r2SCAN meta-GGA predicts that Na$_2$LiS$_3$ in Amm2, #38 (under biaxial strain of +1% in the (001) plane) has a mean electron effective mass of 0.36 electron masses.
PBE+D3(BJ) predicts that ordered W$_{0.75}$Mo$_{0.25}$SSe in Pm, #6 (uniaxial [010] strain of +1.5%) has a mean electron effective mass of 0.67 electron masses.
PBE+D3(BJ) predicts that Bi$_2$O$_3$ in P$\bar{3}$m1, #164 has a mean electron effective mass of 0.25 electron masses.
DFT-LDA gives hexagonal InGaO3 in P63/mmc (+1.5% uniaxial strain along [0001]) a mean electron effective mass of 0.19 electron masses.
GLLB-SC gives TlScSe$_2$ in R$\bar{3}$m, #166 (remark: doubtful) a mean electron effective mass of 0.95 electron masses.
DFT (PBEsol) gives 15R-SiC (under biaxial strain of +2.4% in the (0001) plane) a mean electron effective mass of 0.34 electron masses. Experiment gives unstrained SiC (15R, R3m) an electron mass of 1 m_e.
DFT-LDA gives Cd3ZnS3Se in Ima2 a mean electron effective mass of 0.09 electron masses.
rVV10 gives ordered W$_{0.5}$Mo$_{0.5}$Te$_2$ in Pmmn, #59 (uniaxial [001] strain of +0.75%) (remark: doubtful) a mean electron effective mass of 0.55 electron masses.
DFT (PBEsol) predicts that BaAl2ZrO6 in R32 has a mean electron effective mass of 1.07 electron masses.
r2SCAN meta-GGA predicts that C in Fd$\bar{3}$m, #227 (under biaxial strain of -3% in the (001) plane) has a mean electron effective mass of 0.37 electron masses. In the lab, unstrained C (diamond, Fd-3m) shows an electron mass of 0.386 m_e (single crystal, conductivity, time-resolved cyclotron resonance).
DFT (PBE) gives ordered In$_{0.5}$GaAl$_{0.5}$O$_3$ in R3, #146 ((0001) plane strained biaxially by +1%, remaining dimensions unchanged) a mean electron effective mass of 0.22 electron masses.
rVV10 predicts that ScGe$_2$SbS$_5$ in P3m1, #156 (remark: doubtful) has a mean electron effective mass of 0.73 electron masses.